{"compound": "TiV3O8", "space_group": "P1", "system": "Al substituting for V (site 1 of 3), 1 in 9", "method": "PBEsol", "remark": "doubtful: it relaxed to a cell whose proportions differ from the given one's by over 8%", "substitution energy [eV]": -1.30}
{"compound": "PtPd2Al", "space_group": "I4/mcm", "system": "(101) surface, 11.1 Å film", "method": "LDA", "remark": "doubtful: it includes the strain energy of another functional's geometry", "surface energy σ [J m⁻²]": 2.03}
{"compound": "tetragonal RuTa", "space_group": "P4/mmm, tetragonal", "method": "rVV10", "calculated electronic band gap [eV]": 0.00}
{"compound": "(110)-oriented tetragonal Co4Hf5Zn surface", "space_group": "P4/mmm, tetragonal", "system": "8.9 Å thick film", "method": "PBEsol", "surface energy σ [J m⁻²]": 1.84}
{"compound": "rhombohedral NiSe", "space_group": "R-3m, rhombohedral", "method": "r2SCAN", "remark": "doubtful: it includes the strain energy of another functional's geometry", "enthalpy of formation [eV per atom]": -0.30, "measured": "NiSe (phase not stated): formation enthalpy -74.9 kJ/mol (298 K)"}
{"compound": "(100)-oriented tetragonal Al2BaS4 surface", "space_group": "I422, tetragonal", "system": "11.5 Å thick film", "method": "BEEF-vdW", "calculated smallest valence-to-conduction band gap at the same k-point [eV]": 3.196, "measured": "bulk Al2BaS4 (cubic, Pa-3): band gap 4.1 eV"}
{"compound": "hexagonal GeIrTi", "space_group": "P63/mmc, hexagonal", "system": "Zr_Ti, 1 out of 12", "method": "r2SCAN", "a [Å]": 4.342, "length of lattice vector c [Å]": 5.512, "average distance from the dopant site to its 14 nearest neighbors [Å]": 2.890, "lattice volume change on a per-atom basis [%]": 1.231}
{"compound": "(110)-oriented cubic AlMgNi2 surface", "space_group": "Fm-3m, cubic", "system": "4.1 Å thick film", "method": "r2SCAN", "calculated electronic band gap [eV]": 0.00}